CCSD(T) with measured sublimation enthalpies gives the reaction Pt(acac)2(g) + 6 NH3(g) → Pt(s) + 6 HCN(g) + 4 CO(g) + 13 H2(g) (acac: acetylacetonate) a reaction enthalpy at 298 K of 12.55 eV.
CCSD(T) with measured sublimation enthalpies and rev-vdW-DF2's formation energy of the solid gives the reaction Ti(N(CH3)2)3Cp(g) + 2 SiH3N(CH3)2(g) → TiSi2(s) + CpH(g) + 5 CH3NCH2(g) + 5 H2(g) a reaction enthalpy at 298 K of 6.04 eV.
ωB97M-V with measured sublimation enthalpies predicts that the reaction Co(acac)2(g) + Si2H6(g) → Co(s) + 2 SiH3OC(CH3)(CHC(CH3)(O))(g) (acac: acetylacetonate) (remark: this method missed its lab check) has a reaction enthalpy at 298 K of -1.06 eV.